Calculated properties

[r2SCAN+U] HgNiF6 (R-3): crystal density = 6.16 g cm⁻³, decomposition energy (negative if stable) = -43 meV per atom
[DFT (PBE)] ReO2I2 (I4/mmm): crystal density = 6.26 g cm⁻³, decomposition energy (negative if stable) = 22 meV per atom, cohesive energy Ec = 4.23 eV/atom, electronic density of states at the Fermi level N(EF) = 0.83 per eV per atom
[DFT (r2SCAN)] Hf3AuN (Pm-3m): average volume per atom = 16.9 Å³/atom
[DFT (PBEsol)] LiTc2Rh3 (P-6m2): ω_log = 19.7 meV, London penetration depth λL in the clean limit = 40 nm, clean-limit coherence length = 110 nm, Fermi-surface variation of the superconducting energy gap Δ = 79 %, electron–phonon coupling constant times mean square phonon energy = 291 meV², defect-free depairing current density jdp = 57 MA/cm²
[r2SCAN+rVV10] Tl2HgGeTe4 (I-42m): formation energy per atom = -0.24 eV/atom
[r2SCAN+rVV10] trigonal Mg3As2: electron density-of-states effective mass = 0.56 m_e, electron effective mass in the lightest direction = 0.24 m_e, effective electron mass mn* in the direction of largest mass = 0.38 m_e, energy of the next band above the CBM at the same k-point, relative to the CBM = 3.79 eV, m*_DOS,h = 0.61 m_e, effective hole mass mh* along the direction of smallest mass = 0.13 m_e
[DFT (r2SCAN)] B19 AuCd (Pmma): net magnetization = 0.00 μB per atom
[DFT (r2SCAN)] Mg3In (Fm-3m): average volume per atom = 22.1 Å³/atom